Q: What does ωB97M-V//ωB97X-D3(BJ) give for gaseous ScEt(NH2) (name: amido(ethyl)scandium) (remark: not checked against measurements)?
A: The adiabatic ionization energy (the cation is rearranged) is 5.45 eV.

Task: estimate the PBE0-D3(BJ)//ωB97X-D3(BJ) result for gaseous SbH2(OtBu) (name: (tert-butoxo)dihydridoantimony) (remark: not checked against measurements; the ion is at best metastable).
Answer: adiabatic ionization energy 8.49 eV